DFT results

According to r2SCAN+U, orthorhombic K2Mn2(SO4)3 has a calculated direct band gap of 5.00 eV.